Within r2SCAN with half a core hole, an O atom (neighbours In at 2.06 Å (which has 5 O), In at 2.07 Å (5 O), In at 2.23 Å (6 O)) in low-density a-InGaZnO₄ model with ρ = 5.53 g·cm⁻³ (defect-free, quenched sample 7, 1 eV broadening, energy scale calibrated to ZnO's measured peak) (remark: not checked against measurements; a learned potential made the glass) is found to have a peak cross-section of the O K-edge absorption (1st of 2 peaks) of 1.15 Mb and a peak cross-section of the O K-edge absorption (2nd of 2 peaks) of 0.93 Mb.
An O atom (of a hydroxyl; neighbours Ga at 1.95 Å (which has 4 O), Ga at 2.24 Å (5 O), In at 2.24 Å (6 O); H at 0.995 Å; 0.99 Å from the defect) at interstitial H (charge +1; as a hydroxyl; nearest metals Ga at 2.4 Å, Ga at 2.5 Å, Ga at 2.6 Å, In at 2.8 Å and Ga at 2.8 Å) in amorphous In-Ga oxide (In:Ga = 1:5) (1 eV broadening, energy scale calibrated to ZnO's measured peak) was studied in LAK with a full core hole on r2SCAN geometries (remark: not checked against measurements; a learned potential made the glass), where its peak cross-section of the O K-edge absorption (1st of 2 peaks) equals 0.95 Mb and its peak cross-section of the O K-edge absorption (2nd of 2 peaks) equals 1.14 Mb.
Within r2SCAN with half a core hole, an O atom (neighbours Ga at 1.80 Å (which has 4 O), In at 2.09 Å (5 O), In at 2.15 Å (5 O); 3.24 Å from the defect) at an O vacancy (charge +2; the missing O was bonded to 2 Ga and 1 Zn; nearest metals Ga at 1.7 Å, Ga at 2.3 Å, Zn at 2.5 Å, Ga at 3.4 Å and Zn at 3.7 Å) in a-In–Ga–Zn–O with cation ratio In:Ga:Zn = 2:3:1 (1 eV broadening, energy scale calibrated to ZnO's measured peak) (remark: not checked against measurements; a learned potential made the glass; includes a lasting rearrangement of the glass) is found to have a peak cross-section of the O K-edge absorption (1st of 4 peaks) of 0.95 Mb, a peak cross-section of the O K-edge absorption (2nd of 4 peaks) of 0.99 Mb, a peak cross-section of the O K-edge absorption (3rd of 4 peaks) of 0.80 Mb and a peak cross-section of the O K-edge absorption (4th of 4 peaks) of 0.54 Mb.
An O atom (neighbours Ga at 1.91 Å (which has 4 O), Zn at 1.97 Å (4 O), Zn at 2.09 Å (4 O), Zn at 2.21 Å (4 O)) in amorphous Ga-Zn-O with Ga:Zn = 1:2 (defect-free, quenched sample 5, 1 eV broadening, energy scale calibrated to ZnO's measured peak) was studied in r2SCAN with a full core hole (remark: not checked against measurements; a learned potential made the glass), where its peak cross-section of the O K-edge absorption (1st of 3 peaks) equals 1.44 Mb, its peak cross-section of the O K-edge absorption (2nd of 3 peaks) equals 0.97 Mb and its peak cross-section of the O K-edge absorption (3rd of 3 peaks) equals 0.40 Mb.
Within LAK with a full core hole on r2SCAN geometries, an O atom (neighbours Ga at 2.02 Å (which has 5 O), In at 2.07 Å (5 O), In at 2.11 Å (5 O), Ga at 2.20 Å (5 O); 2.73 Å from the defect) at an O vacancy (charge 0; the missing O was bonded to 2 In and 2 Ga; nearest metals Ga at 1.5 Å, In at 1.9 Å, In at 2.3 Å, Ga at 2.5 Å and Ga at 3.4 Å) in amorphous In-Ga oxide (In:Ga = 1:2) (1 eV broadening, energy scale calibrated to ZnO's measured peak) (remark: not checked against measurements; a learned potential made the glass) is found to have a peak cross-section of the O K-edge absorption (1st of 4 peaks) of 0.85 Mb, a peak cross-section of the O K-edge absorption (2nd of 4 peaks) of 0.72 Mb, a peak cross-section of the O K-edge absorption (3rd of 4 peaks) of 0.82 Mb and a peak cross-section of the O K-edge absorption (4th of 4 peaks) of 0.48 Mb.
Within r2SCAN with a full core hole, an O atom (neighbours Zn at 1.90 Å (which has 4 O), Zn at 1.91 Å (4 O), Zn at 1.94 Å (4 O), Zn at 2.36 Å (5 O)) in amorphous In-Zn oxide (In:Zn = 1:1) (defect-free, quenched sample 5, 1 eV broadening, energy scale calibrated to ZnO's measured peak) (remark: not checked against measurements; a learned potential made the glass) is found to have a peak cross-section of the O K-edge absorption (1st of 4 peaks) of 1.23 Mb, a peak cross-section of the O K-edge absorption (2nd of 4 peaks) of 0.72 Mb, a peak cross-section of the O K-edge absorption (3rd of 4 peaks) of 0.52 Mb and a peak cross-section of the O K-edge absorption (4th of 4 peaks) of 0.48 Mb.
Within r2SCAN with a full core hole, an O atom (neighbours Ga at 1.87 Å (which has 4 O), Ga at 1.89 Å (4 O), Zn at 1.99 Å (4 O)) in amorphous Ga-Zn-O with Ga:Zn = 2:1 (defect-free, quenched sample 8, 1 eV broadening, energy scale calibrated to ZnO's measured peak) (remark: not checked against measurements; a learned potential made the glass) is found to have a peak cross-section of the O K-edge absorption (1st of 2 peaks) of 1.37 Mb and a peak cross-section of the O K-edge absorption (2nd of 2 peaks) of 0.57 Mb.